DFT results

Si(100)-2×1 saturated with one OH and one H per dimer (OH groups aligned on one side of the row), band of the Si-H stretch of SiH bonded to three Si (2 modes per cell) at the reacting site after the step O-H* + MoO2Cl2 → O-MoO2Cl* + HCl, lateral cell size 1.2 nm²
functional: rev-vdW-DF2
remark: not checked against measurements; the product may have lower forms
IR band intensity per simulation cell (electric field along the surface normal): 19 km/mol

clean (-111) face of ZrO2 in the monoclinic phase, F atom (in C4F4; bonded to C; F-C 1.30 Å) of reacted hexafluorobutadiene (split into C4F4 (on O and Zr) and 2 × F (on Zr)), adsorbed at an areal density of 0.75/nm²
functional: r2SCAN on r2SCAN+rVV10 geometries
remark: other products may be lower
ground-state QTAIM charge of F: -0.64 e
net Bader charge of the core-ionized fluorine atom, core-hole charge included: 0.07 e
Bader electrons gained by the adsorbate upon core-hole creation (overestimates the charge transfer): 0.35

gas-phase dissociative ionization e⁻ + SiH3(hmds) → SiH2(hmds)⁺ + H + 2 e⁻, hmds: bis(trimethylsilyl)amido
functional: ωB97M-V//ωB97X-D3(BJ)
remark: not checked against measurements
thermochemical threshold E_th(0 K): 9.79 eV

amorphous HfO2 film surface carrying 6.7 fluorine atoms per nm², ligand transfer F* + HI → I* + HF, which hands I to a top Hf atom (originally bonded to 5 F and 1 O), lateral cell area of 1.19 nm²
functional: r2SCAN+rVV10
remark: one patch of a glass that a learned potential made; the surface is metastable, as it has a lower form
ΔZPE of adsorption before reaction: 0.03 eV
zero-point correction to ΔE_r, non-interacting reactants to non-interacting products: 0.06 eV

α-cristobalite SiO2(101) terminated by 4.9 non-geminal single silanol groups per nm², reaction O-SiMe3* + Al2Me6 → O-Al2Me5* + SiMe4 (inhibitor's displacement; following O-H* + SiMe3(NMe2) → O-SiMe3* + HNMe2; the grafted Si is bonded to one O of the surface), 1.63 nm² slab cell
functional: r2SCAN+rVV10
ΔE_ZPE of the intrinsic activation barrier (adsorbed state → TS): -0.03 eV
ZPE(TS) − ZPE(separated reactants): -0.03 eV
zero-point correction to E_ads before reaction: 0.00 eV
change in the reaction energy on including ZPE, for separated reactants going to separated products: 0.00 eV

clean (110) facet of W, reaction SiH2(NEt2)2 → SiH(NEt2)2* + H* (SiH2(NEt2)2 = bis(diethylamino)silane) at a full inhibitor layer of butanethiol (bound by BuSH → C4H9* + S* + ½ H2; 2.7 per nm²), lateral cell area: 1.48 nm²
functional: rev-vdW-DF2//r2SCAN+rVV10
remark: not checked against measurements; the inhibitors move aside, over an unknown barrier
ΔE_rxn (separated reactants → adsorbed products): -0.74 eV

uncovered (111) face of iridium, C atom (in C5H5; bonded to H and 2 C, and to Ir of the surface; C-C 1.49 Å, C-surface Ir 2.11 Å) of the adsorbed product of the step RuCp2 → Ru(C5H5)* + C5H5*, adsorbed at an areal density of 0.98/nm²
functional: r2SCAN+rVV10
remark: the product may have lower forms
d_C-H: 1.09 angstrom
height z (z = 0 at the top heavy atom of the adsorbate-free surface): 2.1 angstrom

V_O near the a-SiO2/a-InGaZnO4 interface, model 2, 3.2 Å from interface 1 on the amorphous InGaZnO4 side
functional: DFT-r2SCAN
remark: one site in one model; one charge is only metastable; the glass itself may hold the carrier; a nearby site is lower; a lower state of another sort isn't counted; a lower structure may be missing; the same calculation in HSE06 missed its lab check
Fermi level above the amorphous InGaZnO4 VBM at which charge states +2 and +1 have equal formation energy: 1.61 eV

diffusion of the Mo self-interstitial along the coincidence interface of tetragonal MoSi2(110) with Ti(0001), 4:9 interface supercell, azimuthal rotation 0.1°, misfit strain of 2.8% and 2.5% taken up by Ti
functional: DFT-r2SCAN
remark: this method missed its lab check; an idealized interface; metastable, as the host can rebuild around the defect
E_seg relative to the same defect in bulk MoSi2 (negative = bound): -5.61 eV

AlCl/Ni(111) adsorption system
functional: detailed balance with unit sticking on RPBE//rev-vdW-DF2
remark: the same calculation in rev-vdW-DF2 missed its lab check on binding energies
base-10 logarithm of the desorption rate constant in s⁻¹ at 200 °C: -10.1
base-10 logarithm of the desorption rate constant in s⁻¹ at 300 °C: -5.7
base-10 logarithm of the desorption rate constant in s⁻¹ at 400 °C: -2.6

diamond-cubic Ge in Fd-3m, Te on Ge's site
functional: G0W0@r2SCAN + r2SCAN relaxation energies
remark: an unsure finite-size correction; spin-orbit coupling matters here, and is left out; not converged with the cell's size; not checked against measurements
double donor level (+2/+1) above E_v: 0.55 eV
donor level (+1/0) above E_v: 0.78 eV
lab value: Ge (Fd-3m): defect level below the conduction band 93 meV (for Te, substitutional double donor, neutral state D0 (0/+)), defect level below the conduction band 0.3 eV (for Te, 300 K, donor)

ZnInGaO4 in R3m, Fe on Ga's site, ordered model, charge +1, 4 unpaired electrons, no free-carrier scattering, averaged over directions
functional: PBEsol (partly with r2SCAN force constants) + T-matrix and Boltzmann transport
remark: the same calculation in r2SCAN missed its lab check on dopants that give free carriers; the defect's scattering is probably a little low; leaves out scattering by the defect's spin or reorientation; the change in the bonds probably reaches beyond the atoms calculated; the real, disordered material conducts heat much less well
defect concentration n_d that lowers κ_L by 10% at room temperature: 3.3e+20 per cm³